Computed values

gas-phase dissociative electron attachment e⁻ + Ti(CH2tBu)Cl3 → Ti(CH2tBu)Cl2⁻ (rearranged) + Cl / r2SCAN-D4//ωB97X-D3(BJ) (remark: not checked against measurements) / thermochemical threshold energy at 0 K 3.05 eV
gas-phase e⁻ + WOCl4(tetrahydrofuran) → WCl4(tetrahydrofuran)⁺ + O + 2 e⁻, thf: tetrahydrofuran / B2GP-PLYP-D3(BJ)//ωB97X-D3(BJ) (remark: not checked against measurements) / thermochemical threshold energy at 0 K 13.37 eV
electron-induced ion-pair dissociation of gaseous ZnCl(NC4H8) into the ZnCl⁻ anion and a rearranged NC4H8⁺ cation, ligand: pyrrolidino / CCSD(T)//ωB97X-D3(BJ) (remark: not checked against measurements) / thermochemical threshold energy at 0 K 6.15 eV
the gas-phase dissociative electron attachment e⁻ + SbMe2(tBu) → SbMe2⁻ + tBu / B2GP-PLYP-D3(BJ)//ωB97X-D3(BJ) (remark: not checked against measurements) / thermochemical threshold energy at 0 K 1.36 eV
gas-phase dissociative electron attachment e⁻ + Mg(EtCp)(NH2) → Mg(EtCp)⁻ + NH2 / B2GP-PLYP-D3(BJ)//ωB97X-D3(BJ) (remark: not checked against measurements) / thermochemical threshold energy at 0 K 2.56 eV
gas-phase dissociative ionization e⁻ + GeMe3Et → GeMe3⁺ + C2H5 + 2 e⁻ / CCSD(T)//ωB97X-D3(BJ) (remark: not checked against measurements) / thermochemical threshold energy at 0 K 9.67 eV
gas-phase dissociative electron attachment e⁻ + AlMe2(NHtBu) → AlMe2⁻ + NHtBu / CCSD(T)//ωB97X-D3(BJ) (remark: not checked against measurements) / thermochemical threshold energy at 0 K 3.46 eV
free-molecule process WCl5(thf) + e⁻ → WCl4(thf)⁺ + Cl⁻ + e⁻, thf: tetrahydrofuran / PBE0-D3(BJ)//ωB97X-D3(BJ) (remark: not checked against measurements) / thermochemical threshold energy at 0 K 6.50 eV
gas-phase ion-pair formation e⁻ + MgCp(NHtBu) → MgCp⁻ + NHtBu⁺ (rearranged) + e⁻ / ωB97M-V//ωB97X-D3(BJ) (remark: not checked against measurements) / thermochemical threshold energy at 0 K 7.26 eV
gas-phase dissociative electron attachment e⁻ + Pt(MeCp)HMe2 → PtHMe2⁻ + MeCp / PBE0-D3(BJ)//ωB97X-D3(BJ) (remark: not checked against measurements) / thermochemical threshold energy at 0 K 1.33 eV
the gas-phase dissociative ionization e⁻ + PH(NEtMe)2 → P(NEtMe)2⁺ + H + 2 e⁻ / ωB97M-V//ωB97X-D3(BJ) (remark: not checked against measurements) / thermochemical threshold energy at 0 K 8.52 eV
gas-phase dissociative ionization e⁻ + ZnHPh → ZnPh + H⁺ + 2 e⁻ / CCSD(T)//ωB97X-D3(BJ) (remark: not checked against measurements) / thermochemical threshold energy at 0 K 17.00 eV
gas-phase dissociative ionization e⁻ + Pd(OH)(dmap) → Pd(OH) + dmap⁺ (rearranged) + 2 e⁻, dmap: 1-dimethylamino-2-propoxo / B2GP-PLYP-D3(BJ)//ωB97X-D3(BJ) (remark: not checked against measurements) / thermochemical threshold energy at 0 K 7.53 eV
reaction Zr(GeH3)Cl3(g) + e⁻ → ZrCl3⁺(g) + GeH3⁻(g) + e⁻ / CCSD(T)//ωB97X-D3(BJ) (remark: not checked against measurements) / thermochemical threshold energy at 0 K 8.64 eV
gas-phase dissociative ionization e⁻ + VEt3(OH) → VEt3⁺ (rearranged) + OH + 2 e⁻ / r2SCAN-D4//ωB97X-D3(BJ) (remark: not checked against measurements) / thermochemical threshold energy at 0 K 10.50 eV
the gas-phase dissociative electron attachment e⁻ + Ni(EtCp)H → NiH + EtCp⁻ / CCSD(T)//ωB97X-D3(BJ) (remark: not checked against measurements) / thermochemical threshold energy at 0 K 1.42 eV
gas-phase dissociative ionization e⁻ + PH(NEt2)2 → PH(NEt2)⁺ + NEt2 + 2 e⁻ / B2GP-PLYP-D3(BJ)//ωB97X-D3(BJ) (remark: not checked against measurements) / thermochemical threshold energy at 0 K 9.20 eV
gas-phase ion-pair formation e⁻ + Nb(O)H(OiPr)2 → NbH(OiPr)2⁺ + O⁻ + e⁻ / r2SCAN-D4//ωB97X-D3(BJ) (remark: not checked against measurements) / thermochemical threshold energy at 0 K 12.50 eV
the gas-phase ion-pair formation e⁻ + Sn(GeH3)Cl3 → Sn(GeH3)Cl2⁺ + Cl⁻ + e⁻ / CCSD(T)//ωB97X-D3(BJ) (remark: not checked against measurements) / thermochemical threshold energy at 0 K 7.71 eV
gas-phase dissociative ionization e⁻ + LaCl2(OtBu) → LaCl(OtBu)⁺ + Cl + 2 e⁻ / ωB97M-V//ωB97X-D3(BJ) (remark: not checked against measurements) / thermochemical threshold energy at 0 K 10.52 eV
formation of the GeF3(NH3)⁺/F⁻ ion pair in electron collisions with free GeF4(NH3) molecules / CCSD(T)//ωB97X-D3(BJ) (remark: not checked against measurements) / thermochemical threshold energy at 0 K 8.98 eV
gas-phase ion-pair formation e⁻ + Sb(SiMe3)Cl2 → SbCl2⁻ + SiMe3⁺ + e⁻ / B2GP-PLYP-D3(BJ)//ωB97X-D3(BJ) (remark: not checked against measurements; a ground state's spin is unsure) / thermochemical threshold energy at 0 K 6.93 eV
gas-phase dissociative ionization e⁻ + P(NH2)(NHtBu)2 → P(NH2)(NHtBu) + NHtBu⁺ (rearranged) + 2 e⁻ / PBE0-D3(BJ)//ωB97X-D3(BJ) (remark: not checked against measurements) / thermochemical threshold energy at 0 K 8.03 eV
gas-phase dissociative electron attachment e⁻ + Si(GeH3)(NMe2)3 → Si(NMe2)3⁻ + GeH3 / B2GP-PLYP-D3(BJ)//ωB97X-D3(BJ) (remark: not checked against measurements) / thermochemical threshold energy at 0 K 2.34 eV